{"compound": "first transition state in the aqueous oxidation of the Si-Si bond of SiH2(OH)-SiH2PH2 (a cluster model of phosphorus-doped silicon) by HO2⁻", "system": "3 further explicit waters, etchant at 1 mol/L, multistep oxidation; at this point: Si-O forms", "method": "B3LYP-D4/C-PCM", "Si-Si distance (bond to the leaving group) [Å]": 2.347, "magnitude of the imaginary frequency [cm-1]": 57, "Si-O distance (forming bond) [Å]": 2.334, "angle between the forming bond and the bond to the leaving group [degrees]": 79}
{"compound": "intermediate in the aqueous cleavage of the Si-Si bond of SiH2(OH)-SiH2CH3 (a cluster model of carbon-doped silicon) by HF", "system": "3 further explicit waters, etchant at 1 mol/L, associative path; at this point: adduct", "method": "B3LYP-D4/C-PCM", "Si-Si distance (bond to the leaving group) [Å]": 2.360, "Si-F distance (new bond) [Å]": 1.899, "angle between the new bond and the bond to the leaving group [degrees]": 85}
{"compound": "the first transition state in the aqueous oxidation of the Si-Si bond of Si(SiH3)F2-SiH3 (a cluster model of silicon) by H2O2 with HF", "system": "3 further explicit waters, etchant at 1 mol/L, its parts already together, multistep oxidation; at this point: Si-O forms and H transfer", "method": "B3LYP-D4/C-PCM", "Si-Si distance (bond to the leaving group) [Å]": 2.354, "magnitude of the imaginary frequency [cm-1]": 474, "Si-O distance (forming bond) [Å]": 2.011, "angle between the forming bond and the bond to the leaving group [degrees]": 89}
{"compound": "first transition state in the aqueous cleavage of the Si-Si bond of Si(BH3⁻)(SiH3)(OH)-SiH3 (a cluster model of silicon with boron) by OH⁻", "system": "3 further explicit waters, etchant at 1 mol/L, associative path; at this point: Si-O forms", "method": "B3LYP-D4/C-PCM", "remark": "continuum solvation is poor at so high a charge", "Si-Si distance (bond to the leaving group) [Å]": 2.450, "magnitude of the imaginary frequency [cm-1]": 130, "Si-O distance (forming bond) [Å]": 2.204, "angle between the forming bond and the bond to the leaving group [degrees]": 167}
{"compound": "the second transition state in the aqueous cleavage of the Si-Si bond of Si(OH)F-Si on an edge of a ten-atom cage cut from silicon and capped with H, as on a (100) face (a cluster model of silicon) by HF", "system": "3 further explicit waters, etchant at 1 mol/L, associative path; at this point: Si-Si breaks", "method": "B3LYP-D4/C-PCM", "Si-Si distance (bond to the leaving group) [Å]": 3.397, "magnitude of the imaginary frequency [cm-1]": 76}
{"compound": "the intermediate in the aqueous oxidation of the Si-Si bond of Si(OH)3-SiH3 (a cluster model of silicon) by H2O2", "system": "4 further explicit waters, etchant at 1 mol/L, multistep oxidation; at this point: adduct", "method": "B3LYP-D4/C-PCM", "Si-Si distance (bond to the leaving group) [Å]": 2.374}
{"compound": "first transition state in the aqueous cleavage of the Si-Si bond of Si(SiH3)2(OH)-SiH3 (a cluster model of silicon) by water (helped by ethylenediamine)", "system": "3 further explicit waters, etchant at 1 mol/L, associative path; at this point: Si-O forms and H transfer", "method": "B3LYP-D4/C-PCM", "Si-Si distance (bond to the leaving group) [Å]": 2.348, "magnitude of the imaginary frequency [cm-1]": 682, "Si-O distance (forming bond) [Å]": 2.665, "angle between the forming bond and the bond to the leaving group [degrees]": 74}
{"compound": "second transition state in the aqueous cleavage of the Si-Si bond of Si(GeH3)2(OH)-SiH3 (a cluster model of SiGe) by HF", "system": "3 further explicit waters, etchant at 1 mol/L, associative path; at this point: Si-Si breaks and 2 H transfers", "method": "B3LYP-D4/C-PCM", "Si-Si distance (bond to the leaving group) [Å]": 3.523, "magnitude of the imaginary frequency [cm-1]": 65}
{"compound": "gas-phase addition of Si2H6 to MoO2Br2 to form MoO(SiH3O)(SiH3)Br2", "method": "ωB97X-D3(BJ)", "Si-Si distance (broken bond, in the product) [Å]": 4.75, "Si-Si Mayer bond order (broken bond, in the product)": 0.00, "Mo-Si distance (new bond in the product) [Å]": 2.58, "Mo-Si Mayer bond order (new bond in the product)": 0.87, "Si-O distance (new bond in the product) [Å]": 1.67, "Si-O Mayer bond order (new bond in the product)": 0.97}
{"compound": "first transition state in the aqueous oxidation of the Si-Si bond of SiF-Si at a corner of a ten-atom cage cut from silicon and capped with H, as on a (111) face (a cluster model of silicon) by peracetic acid", "system": "3 further explicit waters, etchant at 1 mol/L, multistep oxidation; at this point: Si-O forms and H transfer", "method": "B3LYP-D4/C-PCM", "Si-Si distance (bond to the leaving group) [Å]": 2.411, "magnitude of the imaginary frequency [cm-1]": 108, "Si-O distance (forming bond) [Å]": 2.211, "angle between the forming bond and the bond to the leaving group [degrees]": 170}
{"compound": "transition state in the aqueous cleavage of the Si-Si bond of SiH2-Si on an edge of a ten-atom cage cut from silicon and capped with H, as on a (100) face (a cluster model of silicon) by HF", "system": "3 further explicit waters, etchant at 1 mol/L, direct path with no adduct; at this point: Si-F forms, Si-Si breaks and 3 H transfers", "method": "B3LYP-D4/C-PCM", "Si-Si distance (bond to the leaving group) [Å]": 3.451, "magnitude of the imaginary frequency [cm-1]": 865, "Si-F distance (forming bond) [Å]": 1.657, "angle between the forming bond and the bond to the leaving group [degrees]": 170}
{"compound": "the second transition state in the aqueous cleavage of the Si-Si bond of Si(OH)3-SiH2OH (a cluster model of silicon) by HF2⁻", "system": "3 further explicit waters, etchant at 1 mol/L, associative path; at this point: Si-Si breaks", "method": "B3LYP-D4/C-PCM", "Si-Si distance (bond to the leaving group) [Å]": 3.091, "magnitude of the imaginary frequency [cm-1]": 136}
{"compound": "first transition state in the aqueous cleavage of the Si-Si bond of Si(SiH3)2(OH)-SiH3 (a cluster model of silicon) by F⁻", "system": "2 further explicit waters, etchant at 1 mol/L, associative path; at this point: Si-F forms", "method": "B3LYP-D4/C-PCM", "Si-Si distance (bond to the leaving group) [Å]": 2.351, "magnitude of the imaginary frequency [cm-1]": 107, "Si-F distance (forming bond) [Å]": 2.153, "angle between the forming bond and the bond to the leaving group [degrees]": 80}
{"compound": "oxidative addition Ru(C6H6)(g) + Si2H6(g) → Ru(C6H6)(SiH3)2(g)", "method": "ωB97X-D3(BJ)", "remark": "a species has a lower, rearranged form; the bond is only partly broken in the product; a species is a high-lying triplet, not what would really form", "Si-Si distance (broken bond, in the product) [Å]": 2.78, "Si-Si Mayer bond order (broken bond, in the product)": 0.34, "Ru-Si distance (shorter new bond in the product) [Å]": 2.37, "Ru-Si Mayer bond order (shorter new bond in the product)": 0.82, "Ru-Si distance (longer new bond in the product) [Å]": 2.39, "Ru-Si Mayer bond order (longer new bond in the product)": 0.81}
{"compound": "first transition state in the aqueous cleavage of the Si-Si bond of SiH2-SiH2 in the ring SiH2(SiH2)3 (a cluster model of amorphous silicon) by HF2⁻", "system": "3 further explicit waters, etchant at 1 mol/L, associative path; at this point: Si-F forms", "method": "B3LYP-D4/C-PCM", "Si-Si distance (bond to the leaving group) [Å]": 2.362, "magnitude of the imaginary frequency [cm-1]": 100, "Si-F distance (forming bond) [Å]": 2.184, "angle between the forming bond and the bond to the leaving group [degrees]": 90}
{"compound": "first intermediate in the aqueous cleavage of the Si-Si bond of Si(OH)3-SiH3 (a cluster model of silicon) by HF", "system": "4 further explicit waters, etchant at 1 mol/L, associative path; at this point: adduct", "method": "B3LYP-D4/C-PCM", "Si-Si distance (bond to the leaving group) [Å]": 2.355, "Si-F distance (new bond) [Å]": 1.771, "angle between the new bond and the bond to the leaving group [degrees]": 87}
{"compound": "first transition state in the aqueous oxidation of the Si-Si bond of Si(GeH3)(SiH3)(OH)-SiH3 (a cluster model of SiGe) by peracetic acid", "system": "3 further explicit waters, etchant at 1 mol/L, multistep oxidation; at this point: Si-O forms and 2 H transfers", "method": "B3LYP-D4/C-PCM", "Si-Si distance (bond to the leaving group) [Å]": 2.354, "magnitude of the imaginary frequency [cm-1]": 78, "Si-O distance (forming bond) [Å]": 2.188, "angle between the forming bond and the bond to the leaving group [degrees]": 82}
{"compound": "fourth transition state in the aqueous cleavage of the Si-Si bond of Si(OH)3-SiH3 (a cluster model of silicon) by water (helped by ethylenediamine)", "system": "3 further explicit waters, etchant at 1 mol/L, associative path; at this point: H transfer", "method": "B3LYP-D4/C-PCM", "Si-Si distance (bond to the leaving group) [Å]": 4.058, "magnitude of the imaginary frequency [cm-1]": 1127}
{"compound": "second intermediate in the aqueous cleavage of the Si-Si bond of Si(SiH3)F2-SiH3 (a cluster model of silicon) by water (helped by ethylenediamine)", "system": "3 further explicit waters, etchant at 1 mol/L, associative path; at this point: adduct", "method": "B3LYP-D4/C-PCM", "Si-Si distance (bond to the leaving group) [Å]": 2.357, "Si-O distance (new bond) [Å]": 1.633, "angle between the new bond and the bond to the leaving group [degrees]": 119}
{"compound": "gas-phase reaction RuO4 + Si(OH)3(Si(OH)3) → RuO2(OSi(OH)3)2", "system": "second reactant: a molecular model of an oxygen vacancy, which is an Si-Si bond; surface modeled: silica", "method": "ωB97X-D3(BJ)", "Si-Si distance (broken bond, in the product) [Å]": 3.97, "Si-Si Mayer bond order (broken bond, in the product)": 0.00, "Si-O distance (shorter new bond in the product) [Å]": 1.65, "Si-O Mayer bond order (shorter new bond in the product)": 0.99, "Si-O distance (longer new bond in the product) [Å]": 1.66, "Si-O Mayer bond order (longer new bond in the product)": 1.05}
{"compound": "second transition state in the aqueous oxidation of the Si-Si bond of SiH(OSiH3)(SiH3)-SiH3 (a cluster model of silicon's native oxide) by peracetic acid", "system": "3 further explicit waters, etchant at 1 mol/L, multistep oxidation; at this point: Si-O forms, Si-Si breaks and O-O breaks", "method": "B3LYP-D4/C-PCM", "Si-Si distance (bond to the leaving group) [Å]": 2.412, "magnitude of the imaginary frequency [cm-1]": 430}
{"compound": "second intermediate in the aqueous cleavage of the Si-Si bond of SiH(NH2)2-SiH3 (a cluster model of silicon-rich nitride) by HF2⁻", "system": "3 further explicit waters, etchant at 1 mol/L, associative path; at this point: adduct", "method": "B3LYP-D4/C-PCM", "Si-Si distance (bond to the leaving group) [Å]": 2.443}
{"compound": "third transition state in the aqueous cleavage of the Si-Si bond of Si(SiH3)2(OH)-SiH3 (a cluster model of silicon) by HF", "system": "4 further explicit waters, etchant at 1 mol/L, associative path; at this point: H transfer", "method": "B3LYP-D4/C-PCM", "Si-Si distance (bond to the leaving group) [Å]": 4.042, "magnitude of the imaginary frequency [cm-1]": 945}
{"compound": "first transition state in the aqueous cleavage of the Si-Si bond of SiH2(OH)-Si(GeH3)3 (a cluster model of SiGe) by F⁻", "system": "3 further explicit waters, etchant at 1 mol/L, associative path; at this point: Si-F forms", "method": "B3LYP-D4/C-PCM", "Si-Si distance (bond to the leaving group) [Å]": 2.348, "magnitude of the imaginary frequency [cm-1]": 75, "Si-F distance (forming bond) [Å]": 2.219, "angle between the forming bond and the bond to the leaving group [degrees]": 82}